First-principles data

Compound; Symmetry; System; Method; Remark; Result
monoclinic HfO2; P2_1/c; Ti(Hf)–N(i) pair, net magnetization 1 μB (q = -2), 0 μB (q = -3), metastable geometry for q = -2; HISS; "one charge is never the lowest (negative U); the same atoms are lower as another defect; the host also self-traps holes; such values missed their lab check"; "photon energy of vertical emission on hole capture at charge -3, if radiative 1.48 eV; vertical optical transition energy for hole ionization at q = -2 5.23 eV"
HfS2 (P-3m1) with 1.04% N substitution for S (3.1×10²⁰ cm⁻³); -; bulk layered host at its undoped r2SCAN+rVV10 lattice constants, regularly spaced neutral dopants, without spin-orbit effects; r2SCAN on r2SCAN+rVV10 geometries; not checked against measurements; "Fermi level position below the valence band maximum 0.061 eV; E_CBM − EF 1.464 eV"
the gas-phase dissociation SeH(NiPr2) → SeH + NiPr2; -; -; PBE0-D3(BJ)//ωB97X-D3(BJ); not checked against measurements; bond dissociation energy at 0 K 1.89 eV
zincite (ZnO); -; Ag(Zn)–Li(Zn) pair, charge -1, spin 1/2, about Cs symmetry, nucleus: O with 3 Zn at 1.94 to 1.95 Å and 1 Ag at 2.31 Å, 2.31 Å from the atom with the most spin, mean of 2 alike; hybrid DFT (HSE06); -; "isotropic part of the ¹⁷O hyperfine tensor -22.8 MHz; ¹⁷O dipolar hyperfine coupling T (A∥ = a_iso + 2T) -13.6 MHz; net spin within the atom's Voronoi cell 0.076 electrons; net s-electron spin within the atom's projector augmented-wave sphere 0.003 electrons; Np↑ − Np↓ in the atom's PAW sphere 0.070 electrons"
Ni(111) with an adatom; -; added Ni atom (originally bonded to 3 Ni) carrying 1 CO, 1.30 nm² cell; r2SCAN+rVV10; -; "Bader charge q of the nickel atom 0.36 e; summed ligand Bader charge -0.63 e; outward displacement Δz of the nickel atom 0.05 angstrom; minimum Ni-surface bond length 2.26 angstrom; number of surface bonds retained by the Ni atom 3"
Ti5Si3; P63/mcm; Hf migration by the vacancy mechanism, on Ti's site, paired with a vacancy of Ti; RPBE on r2SCAN geometries; "not checked against measurements; a structure wasn't relaxed in its final electronic state; activation energies built on it missed their lab check"; "migration barrier Em (∥ [001]) 2.73 eV; upper limit on the migration energy for diffusion in all three dimensions 3.46 eV; highest transition-state energy among the impurity hops, referenced to the ground-state impurity–vacancy complex 2.69 eV"
O-covered Mo(110) (0.50 ML, threefold sites, 2×1); -; "C atom (bonded to O and Ru, and to 3 Mo of the surface; one of 2 alike) of intact adsorbed tricarbonyl(1,3-cyclohexadiene)ruthenium, coverage 0.89 × 10¹⁴ cm⁻²"; r2SCAN ΔSCF on r2SCAN+rVV10 geometries; "its lab check passed, but had no case like this; a bond of the surface opens"; C 1s core-level binding energy relative to EF (calibrated against one experimental peak) 284.67 eV
c-Si; -; Au(Si)–Li(i) pair, charge +1, spin 3/2, about C3v symmetry, nucleus: Si with 4 Si at 2.36 Å, 5.96 Å from the atom with the most spin, mean of 6 alike; r2SCAN on HSE06 geometries; "the ground state is unsure; the isotropic part lacks core polarization"; "A_iso(²⁹Si) -7.07 MHz; silicon-29 dipolar hyperfine coupling constant (A∥ − A_iso)/2 -1.55 MHz"
bilayer of a-ZrO2 on top of a-Al2O3; -; "O atom (bonded to 3 Al at 1.75 to 1.87 Å; 3.7 Å from the defect's centre; 1.7 Å into the amorphous Al2O3 from the interface) at an O vacancy (charge 0; 3.0 Å into the amorphous Al2O3 from the interface) in a stack"; HSE06 ΔSCF; "atoms' shifts narrowly missed their lab check; one small model of the interface; includes this model's interface dipole"; O 1s BE shift (reference: mean peak position inside the amorphous ZrO2, defect absent) 1.12 eV
Ga dangling bond back-bonded to three N atoms near the interface of SiO2 on the polar faces of GaN; -; 0.7 Å into the GaN from interface 1, the Ga face, (0001), of GaN against SiO2, total charge 0, reaction: among the atoms of Ga-H + HF, a step that breaks Ga-H and F-H and forms Ga-F, Ga-H and H-H; RPBE; "one path at one site in one model; an end point may not be fully relaxed; the path dips below its start; the path dips below its end; not checked against measurements"; ΔE_rxn 0.16 eV
reaction RuCp2* → Ru(Cp)* + (Cp)* on Al-terminated RuAl(100) precovered with 6.2 CH3 per nm²; -; slab area 1.61 × 10⁻¹⁴ cm² per cell; rev-vdW-DF2; "this method missed its lab check on clean surfaces' barriers; the saddle has no imaginary mode on a rigid slab; a lower path may have been missed; DFT didn't follow the whole path"; "energy barrier for the surface reaction from the adsorbed initial state 2.30 eV; transition-state energy referenced to the vapor-phase reactant 1.63 eV"
InAl3P4; P-43m; Re(In), ordered alloy; hybrid DFT (HSE06); -; "distance between Re and its nearest neighbor P in the +2 charge state 2.31 angstrom; Re displacement from the ideal lattice site, charge state +2 0.03 angstrom; distance between Re and its nearest neighbor P in the +1 charge state 2.31 angstrom; Re displacement from the ideal lattice site, charge state +1 0.02 angstrom; distance between Re and its nearest neighbor P in the 0 charge state 2.31 angstrom; Re displacement from the ideal lattice site, charge state 0 0.01 angstrom"